{"compound": "rhombohedral Ga4AlN2As3", "space_group": "R3m, no. 160", "method": "r2SCAN+D3(BJ)", "mean density of states in a window of roughly ±0.4 eV centred on EF [states/eV per atom]": 0.061}
{"compound": "monoclinic Pd4Cu3Sn2", "space_group": "C2/m, no. 12", "system": "neutral antisite tin on the copper sublattice (SnCu) (next to 8 Pd and 4 Sn), 36-atom cell, from the pure elements", "method": "r2SCAN+D3(BJ)-ATM", "E_form [eV]": 0.74}
{"compound": "monoclinic BaCuBSe3", "space_group": "C2/m, no. 12", "method": "PBEsol", "remark": "without LO-TO splitting", "maximum zone-center phonon frequency (no LO-TO splitting) [1/cm]": 729}
{"compound": "monoclinic Zr2WMoC4", "space_group": "P2/m, no. 10", "system": "neutral missing zirconium atom (VZr) (site 1 of 2), 32-atom cell", "method": "r2SCAN", "mean density of states in a window of roughly ±0.4 eV centred on EF [states/eV per atom]": 0.302}
{"compound": "Bi2O2ClBr", "space_group": "P4mm", "system": "sheet, 1 layer", "method": "rev-vdW-DF2", "electron effective mass m* [m_e]": 0.26}
{"compound": "PtPdNi2", "space_group": "R3m", "method": "PBEsol", "elastic modulus C12 [GPa]": 174.9, "elastic modulus C13 [GPa]": 150.9, "elastic modulus C33 [GPa]": 373.5, "elastic modulus C44 [GPa]": 70.72, "largest atomic spin magnetic moment [μB]": 0.797, "polycrystalline Poisson's ratio ν (Hill average)": 0.330}
{"compound": "MgPb4Se5", "space_group": "C2/m", "system": "(110) surface, 12.0 Å film", "method": "rev-vdW-DF2", "conduction band minimum below the vacuum level [eV]": 3.70}
{"compound": "FeNiAs", "space_group": "P-62m", "system": "Co substituting for Ni, 1 in 9", "method": "PBEsol", "remark": "not the ground state", "unit cell dimension a [Å]": 5.941, "cell length c [Å]": 3.502, "average distance from the impurity site to the 4 nearest atoms [Å]": 2.257, "atomic volume change ΔΩ/Ω0 [%]": 0.099}
{"compound": "eta2-AlCu", "system": "gallium substituting for copper (GaCu) (site 2 of 3), 10% Ga", "method": "r2SCAN+SOC", "mean density of states in a window of roughly ±0.4 eV centred on EF [states/eV per atom]": 0.215}
{"compound": "tetragonal Al2CS", "space_group": "I-42d, no. 122", "system": "arsenic substituting for sulfur (AsS), 1 in 10", "method": "r2SCAN", "net spin magnetic moment per cell [μB]": 1, "largest atomic spin magnetic moment [μB]": 0.277}
{"compound": "hexagonal Hf4ZnInN2", "space_group": "P-6m2, no. 187", "method": "r2SCAN", "mean density of states in a window of roughly ±0.4 eV centred on EF [states/eV per atom]": 0.301}
{"compound": "monoclinic Cd2Sn3ZnO6", "space_group": "Cm, no. 8", "system": "neutral missing oxygen atom (VO) (next to 1 Cd, 2 Sn and 1 Zn), 24-atom cell, from the pure elements", "method": "MACE-MPA-0+D3(BJ) (machine-learned potential)", "E_form [eV]": 3.24}
{"compound": "orthorhombic HfCrP", "space_group": "Pnma, no. 62", "method": "rMS-RPBEl", "net spin moment [μB/atom]": 0.37}
{"compound": "(110)-oriented orthorhombic VNiGe surface", "space_group": "Pnma, no. 62", "system": "4.6 Å film", "method": "r2SCAN", "mean NN distance [Å]": 2.295, "geometric slab thickness excluding atomic radii [Å]": 3.789, "shortest interatomic contact [Å]": 2.232}
{"compound": "Hf2Nb2CoNiGe4", "space_group": "Cm", "method": "PET-OMat-S (machine-learned potential)", "incompressibility [GPa]": 164}
{"compound": "(010)-oriented orthorhombic Cs2AgCuO4 surface", "space_group": "Amm2, no. 38", "system": "7.8 Å film", "method": "HSE06", "mean NN distance [Å]": 2.097, "geometric slab thickness excluding atomic radii [Å]": 5.231, "shortest interatomic contact [Å]": 1.820}